Calculated properties

NbPt₂SeS₂Te₃ in Cm / vdW-DF2 / calculated band gap: 0.0 eV
EuZn₂Sn₂ in P4/nmm, (100) face, 6.8 Å thick layer / DFT-PBEsol / magnetic moment: 1.4 μB/atom
La₃N₂S in P-3m1, (11-20) face, 5.7 Å thick layer / DFT-r2SCAN / surface energy: 1.3 J/m2
Al₃BAs₄ in Cm / rev-vdW-DF2 / formation energy: -0.3 eV/atom